a-InGaZnO<sub>4</sub> (cooling rate 3 K/ps), O atom (bonded to 2 In and 1 Ga; 2.83 Å from the defect) at interstitial H (charge +1; as a hydroxyl; nearest metals Ga at 2.5 Å, Ga at 2.6 Å, In at 2.6 Å, In at 2.7 Å and In at 2.7 Å); HSE06 on r2SCAN geometries (remark: such values missed their lab check; a learned potential made the glass); ¹⁷O quadrupole coupling constant (C_Q): 3.94 MHz